{"compound": "B4-type AlN with 33.3% of its cation sites occupied by Sc, columnar dopant ordering along the c axis", "system": "stress-free Al32Sc16N48 supercell, coherent polarization reversal via the layered hexagonal structure", "method": "r2SCAN+rVV10", "remark": "this method missed its lab check; real films switch at far lower fields", "forward intrinsic coercive field (maximum-slope estimate from the switching path) [MV/cm]": 16.4, "intrinsic Ec from the steepest slope of the path (backward) [MV/cm]": 16.4}
{"compound": "gas-phase reaction AlH(CH3)Cl → AlH(CH3) + Cl", "method": "rev-vdW-DF2//PBE0-D3(BJ)", "remark": "not checked against measurements", "ΔHr(T = 298 K) [kJ/mol]": 491.3}
{"compound": "amorphous Al2O3 with 7.2 OH/nm²", "system": "reaction Mo(CO)6 → Mo(CO)5* + CO at a full inhibitor layer of methanesulfonic acid (bound by MeSO3H + OH* → CH3SO3* + H2O; 3.6 per nm²), supercell area 1.11 nm², p_gas = 10 Pa", "method": "transition-state theory on r2SCAN+rVV10", "remark": "not checked against measurements; an unconfirmed saddle; one patch of a glass that a learned potential made; the slab has a lower form; with estimated vibrations", "log10(ν / s⁻¹) of the reaction out of the adsorbed state at 250 °C": 13.5, "log10 of the surface reaction rate constant relative to the adsorbed state, k in s⁻¹, T = 250 °C": -14.0}
{"compound": "amorphous Zn2SiO4", "system": "reaction Si-O + H2O → Si-OH + H-O of one molecule with one Si-O bond, at one 1.62 Å bond picked as typical, with the attacked Si bonded to 4 O, and the leaving O to 1 Si and 2 Zn at angles of 120° and 141° to the bond", "method": "r2SCAN on r2SCAN+rVV10 geometries", "remark": "barely checked against measurements; a learned potential made the glass; other bonds change too; probably about 0.2 eV too low, to judge by coupled cluster on molecules; the search is unsure in glasses with a metal; the highest of 2 saddles; includes the molecule's move from another atom, where it may react more easily; the attacked bond doesn't fully break", "activation energy relative to the molecule's lowest-energy state next to the bond [eV]": 0.55}
{"compound": "atomic In incorporated interstitially in silicon-rich a-SiN:H ([H] = 13 at.%)", "system": "q = 0, ensemble mean over amorphous models, lowest-energy site in each", "method": "HSE06 on r2SCAN geometries", "remark": "not checked against measurements; the glass is a bond-switching model; charge or spin leaves the guest in some cells", "solution energy referenced to the isolated In atom [eV]": -0.38}
{"compound": "reaction of surface-bound N2H4 with one fluorine adatom that leaves NH2NH and HF adsorbed on the Mo/N-terminated (001) face of beta-phase Mo2N", "method": "rev-vdW-DF2", "remark": "this method missed its lab check; a lower minimum lies just before the saddle", "Ea relative to separately adsorbed reactants [eV]": 1.05}
{"compound": "first TS of Si-N bond scission by the H2F3⁻ ion in aqueous solution (Si(NHSiH3)3-NH2 cluster model of silicon nitride)", "system": "3 further explicit waters, etchant at 1 mol/L, associative path; at this point: Si-F forms", "method": "ωB97M-V/SMD//B3LYP-D4", "Wiberg bond order (WBO) of the silicon–nitrogen bond to the leaving group": 0.55, "IAO-derived charge of the silicon center [e]": 1.75, "IAO charge q(N) of the leaving atom [e]": -0.78, "Wiberg bond index of the forming Si–F bond": 0.13}
{"compound": "reaction intermediate for Si–O bond cleavage by OH⁻ in the SiO2 cluster model Si(OH)3-OSi(OH)3 in aqueous solution", "system": "3 further explicit waters, etchant at 1 mol/L, associative path; at this point: adduct", "method": "ωB97M-V/SMD//B3LYP-D4", "Wiberg bond order (WBO) of the silicon–oxygen bond to the leaving group": 0.56, "IAO-derived charge of the silicon center [e]": 1.88, "IAO charge q(O) of the leaving atom [e]": -1.04}
{"compound": "Gd,Ta-codoped polar orthorhombic ZrO2 (Pca2₁) with 12.5% Gd and 12.5% Ta on the cation sites", "system": "zero stress, one Zr24Gd4Ta4O64 special quasirandom structure (SQS)", "method": "r2SCAN meta-GGA", "average clamped static dielectric constant": 28.6, "εa at fixed strain (static, long axis)": 22.8, "κ along b (static, fixed strain)": 31.0, "clamped static relative permittivity along the polar axis c": 32.0}
{"compound": "silicon (Si)", "system": "substitutional platinum impurity (Pt_Si), global-minimum configuration found for each charge state", "method": "r2SCAN meta-GGA", "relaxation volume in charge state +2 with the Fermi level at the valence band maximum [Å³]": -0.6, "relaxation volume at charge +2, Fermi level at the bottom of the conduction band [Å³]": -6.3, "dE_f/dε_∥ ((001) biaxial strain, tension positive, charge state +2, EF = E_VBM) [meV/%]": 5, "dE^f/dε under [110] uniaxial tension, charge state +2, EF = EV [meV/%]": 2}
{"compound": "gaseous GeCl3(NSi2H6)⁻", "system": "doublet, anion of: trichloro(disilylamino)germane", "method": "ωB97X-D3(BJ)", "min. Ge-Cl distance (centre to ligand) [Å]": 2.221, "longest Ge(center)–Cl(ligand) distance [Å]": 2.364, "germanium–nitrogen distance [Å]": 1.861, "smallest Cl–Ge–Cl bond angle [°]": 100, "largest ∠Cl–Ge–Cl [°]": 154, "smallest angle subtended at germanium by its chlorine and nitrogen neighbours [°]": 95}
{"compound": "single W atom on suspended single-layer GaSe with one V_Se in the top face", "method": "r2SCAN+rVV10", "remark": "not checked against measurements; a trap on the path costs more to leave; assumes that the spin changes freely; leaving the opening costs more", "activation energy for passing through the sheet from above, starting from the landing site [eV]": 2.57, "permeation barrier through the sheet from the lower side, relative to the adsorption site where the atom lands [eV]": 3.74}
{"compound": "amorphous Ga-Zn oxide (Ga:Zn = 2:1)", "system": "Ga atom (neighbours O at 1.85, 1.88, 1.89 and 1.96 Å; H at 1.88 and 2.13 Å; nearest metal Ga at 2.98 Å; 1.88 Å from the defect) at an O vacancy holding two H (charge +1; as two H on metals; the missing O was bonded to 2 Ga and 1 Zn; nearest metals Zn at 1.8 Å, Ga at 1.9 Å, Ga at 2.2 Å, Ga at 3.0 Å and Ga at 3.3 Å)", "method": "HSE06 on r2SCAN geometries", "remark": "a learned potential made the glass; the structure isn't a minimum in HSE06; this method's Ga and In couplings were 30 to 70% too small in two measured radicals; the isotropic part lacks core polarization; this form is never the stable one in HSE06", "Ga-69 isotropic HFCC [MHz]": -62.2, "⁶⁹Ga principal hyperfine coupling (smallest in magnitude) [MHz]": -45.2, "intermediate-magnitude ⁶⁹Ga A-tensor principal component [MHz]": -70.3, "⁶⁹Ga hyperfine tensor eigenvalue of greatest magnitude [MHz]": -71.0}
{"compound": "gaseous AsFBr2", "system": "name: dibromofluoroarsine", "method": "ωB97M-V//ωB97X-D3(BJ)", "Br 4p contribution to the orbital from which the electron is removed in vertical ionisation [%]": 64, "As 4p contribution to the orbital from which the electron is removed in vertical ionisation [%]": 18, "As 4s contribution to the orbital from which the electron is removed in vertical ionisation [%]": 12, "F 2p contribution to the orbital from which the electron is removed in vertical ionisation [%]": 5, "root-mean-square orbital radius r_rms of the electron removed by vertical ionization [Å]": 2.1}
{"compound": "Nb4N3", "space_group": "I4/mmm", "system": "Co migration by the interstitial mechanism", "method": "optB86b-vdW on r2SCAN geometries", "remark": "not checked against measurements", "migration barrier in all three dimensions [eV]": 3.83, "solution energy at the highest saddle point, relative to bulk Co [eV]": 6.01}
{"compound": "amorphous HfO2 with 6.7 OH/nm²", "system": "reaction O-H* + Hf(MeCp)2Me2 → O-Hf(MeCp)2Me* + CH4 (Hf(MeCp)2Me2 = dimethylbis(methylcyclopentadienyl)hafnium) at a full inhibitor layer of butanethiol (bound by BuSH + OH* → C4H9S* + H2O; 3.3 per nm²), less one molecule per cell,, supercell area 1.19 nm², p_gas = 10 Pa", "method": "transition-state theory on rev-vdW-DF2//r2SCAN+rVV10", "remark": "not checked against measurements; one patch of a glass that a learned potential made; with estimated vibrations", "kB T² d ln k/dT for the reaction from the adsorbed state at 250 °C [eV]": 0.44, "log10 of the surface reaction rate constant relative to the adsorbed state, k in s⁻¹, T = 250 °C": 7.5, "decadic logarithm of the reverse reaction rate constant, k in s⁻¹, at 250 °C": -9.6, "decadic logarithm of the reaction probability per incident molecule at 250 °C": -4.0}
{"compound": "reaction Hdmap* → dmap* + H* on Al/Ni-terminated NiAl(110)", "system": "Hdmap: 1-dimethylamino-2-propanol, dmap: 1-dimethylamino-2-propoxide", "method": "r2SCAN+rVV10//rev-vdW-DF2", "remark": "the same calculation in rev-vdW-DF2 missed its lab check", "Ea from the adsorbed reactant [eV]": 0.30, "transition-state level on the energy profile, with the gas-phase reactant as zero [eV]": -0.91}
{"compound": "Gd,Ge-codoped polar orthorhombic (Pca2_1) ZrO2 with Gd on 6.25% and Ge on 3.12% of the cation sites and compensating vacancies on 1.56% of the O sites", "system": "fully relaxed, one Zr29Gd2GeO63 SQS, uniform switching through the tetragonal P4_2/nmc structure", "method": "HSE06 on r2SCAN+rVV10 geometries", "remark": "4f levels left out", "calculated bandgap (at the transition state) [eV]": 5.2}
{"compound": "CO on Cl/Ru(0001) at an Cl precoverage of 5.9 atoms/nm²", "system": "surface cell area 1.02 nm²", "method": "rev-vdW-DF2", "sum of net atomic Bader charges over the adsorbate [e]": -0.20, "change in surface work function after adsorption [eV]": 0.24, "upper end of the adsorbate's harmonic vibrational spectrum [cm-1]": 1961}
{"compound": "α-quartz silica", "system": "niobium atom occupying a silicon lattice site (Nb_Si), spin-polarized, total moment 0 μB at charge state +1 and 1 μB at charge state 0", "method": "HSE06 hybrid DFT", "remark": "such energies were too low in their lab check", "vertical emission energy for radiative capture of an electron by the defect in charge state +1 [eV]": 1.69, "vertical photoionisation energy for electron release from charge state 0 [eV]": 4.60, "photon energy of vertical emission on hole capture at charge 0, if radiative [eV]": 3.23, "E_opt (vertical), hole photoionization to the valence band from charge +1 [eV]": 6.13}
{"compound": "the gas-phase reaction MoOF4 + SiF(OH)(OSiH3)2 → Mo(OSiF(OSiH3)2)(OH)F4", "system": "second reactant: a molecular model of a silanol beside a fluoride; surface modeled: silica", "method": "ωB97X-D3(BJ)", "Hirshfeld charge of the molybdenum atom in the product [e]": 1.10}
{"compound": "sp²-bonded amorphous phase of BN", "system": "one H2 molecule, saddle point at a single cell's diffusion bottleneck, in an B7N7 ring, centered 2 Å from the closest atom of the guest-free glass, closest contact d(H–N) = 1.93 Å", "method": "r2SCAN+rVV10", "remark": "the glass is a bond-switching model; for the intact gas, which may also react with the glass", "total Bader charge of the molecule [e]": -0.05, "internuclear distance of the molecule's bond [Å]": 0.735, "greatest distance moved by any atom of the glass [Å]": 0.24, "distortion energy of the glass matrix [eV]": 0.38}
{"compound": "ScIr3B4", "space_group": "P63/m", "system": "r2SCAN structure", "method": "r2SCAN with spin–orbit coupling + Boltzmann transport with a constant mean free path", "remark": "the same calculation in r2SCAN missed its lab check", "295 K ordinary Hall coeff. (low field, B along a, − for electrons, + for holes) [×10⁻¹⁰ m³/C]": 26.2, "low-field ordinary Hall coefficient RH at 295 K for B ∥ c [×10⁻¹⁰ m³/C]": 30.5, "directional mean of the ordinary Hall coefficient for ωcτ ≪ 1 at 295 K (RH < 0 for electrons) [×10⁻¹⁰ m³/C]": 27.6}
{"compound": "gas-phase reaction GeCl3(NiPr2) → GeHCl3 + iPrN=CMe2", "method": "PBE0-D3(BJ)", "remark": "not checked against measurements", "enthalpy of activation, ΔH‡, at T = 298 K for one step [kJ/mol]": 250.2, "one-step activation entropy at 298 K and 1 bar [J/(mol K)]": -8}
{"compound": "rutile-type GeO2", "system": "stress-free, space group P42/mnm, the ideal rutile cell's axes a ≤ b", "method": "DFT-LDA", "remark": "the same calculation in PBEsol on the r2SCAN+rVV10 structure missed its lab check", "electronic dielectric constant along a": 4.16, "high-frequency dielectric constant along b": 4.16, "c-axis electronic dielectric constant": 4.47}
{"compound": "ruthenium aluminide (RuAl)", "space_group": "#221", "system": "unsupported Ø 0.58 nm nanowire with [100] axial orientation, made, modeled as a periodic Al3Ru3 cell of 6 atoms", "method": "PBEsol on rescaled r2SCAN geometries", "remark": "not checked against measurements", "excess energy with respect to bulk at 0 K [eV per atom]": 1.673, "excess energy per unit nominal surface area at 0 K [J/m²]": 2.96}
{"compound": "aqueous cleavage of the Si-O bond of Si(OSiH3)2(CH3)-OSiH3 (a cluster model of a low-k organosilicate) by NH2OH (by its O)", "system": "associative pathway, 3 additional explicit waters, etchant concentration 1 mol/L", "method": "PBE0-D3(BJ)/SMD//B3LYP-D4", "remark": "this method missed its lab check", "Gibbs free energy barrier at 25 °C (largest rise from the reactants or any preceding minimum) [kJ/mol]": 94.0, "lg(k/s⁻¹) per bond from Eyring theory at 25 °C and c(etchant) = 1 mol/L": -3.7}
{"compound": "amorphous In-Ga-Zn oxide (In:Ga:Zn = 1:2:1)", "system": "O atom (neighbours Ga at 1.85 Å (which has 4 O), Zn at 1.90 Å (4 O), Zn at 1.97 Å (5 O)), defect-free, quenched sample 3, 1 eV broadening, energy scale calibrated to ZnO's measured peak", "method": "r2SCAN with half a core hole", "remark": "such values missed their lab check; a learned potential made the glass", "O K-edge onset energy (σ = 0.25 Mb) [eV]": 532.11, "center of gravity of the O K-edge absorption from 528 to 548 eV [eV]": 538.88, "photon energy of the 1st of 2 absorption maxima at the oxygen K edge [eV]": 534.9, "E_peak (O K-edge XAS, 2nd of 2 peaks) [eV]": 539.9}
{"compound": "cubic yttrium oxide", "space_group": "#206", "system": "nitrogen atom occupying an oxygen lattice site (N_O), spin-1/2 center with charge 0 and roughly C1 symmetry", "method": "DD-PBE0 on HSE06 geometries", "total nitrogen spin population [electrons]": 0.87, "total oxygen spin population [electrons]": 0.10, "total yttrium spin population [electrons]": 0.03}
{"compound": "non-crystalline In–Ga–Zn oxide with [In]:[Ga]:[Zn] = 1:1:2", "system": "Zn atom (bonded to 4 O; 2.30 Å from the defect) at interstitial H (charge -1; as a hydroxyl; nearest metals Zn at 2.3 Å, Zn at 2.3 Å, Ga at 2.5 Å, Ga at 2.8 Å and In at 3.0 Å)", "method": "r2SCAN meta-GGA", "remark": "not checked against measurements; a learned potential made the glass; metals trap two of the electrons, and in HSE06 such forms are almost never as stable as charge +1; without the cell's charged background, about 0.2 eV higher per unit of positive charge; with the core hole its sign may differ", "ΔEB(Zn 1s, initial state) with respect to the pristine-film Zn average [eV]": -0.32, "Zn 1s binding energy shift in the initial-state approximation, relative to the same atom without the defect [eV]": -0.01}
{"compound": "aqueous Si–N hydrolysis of the Si(NH2)2(OH)-NHSiH3 cluster model of SiN_x with water as the attacking species", "system": "pure water, 3 explicit water molecules added, via the associative pathway", "method": "PBE0-D3(BJ)/SMD//B3LYP-D4", "remark": "this method missed its lab check; in ωB97M-V/SMD it lies below a neighboring minimum, so is no barrier from that side", "Gibbs free energy of TS2 (2 H transfers) relative to the separated reactants at 25 °C [kJ/mol]": 47.9, "Gibbs free energy change at 25 °C from the separated reactants to transition state 4 (H-transfer step) [kJ/mol]": 21.2}
{"compound": "Zn at the Σ3 (111)[1-10] symmetric tilt grain boundary in bcc Mo", "system": "1.45 solute atoms per nm²", "method": "DFT (PBEsol)", "remark": "the same calculation in r2SCAN missed its lab check", "segregation energy at the most stable site, relative to the most stable site in bulk Mo (negative = bound) [eV]": -0.51}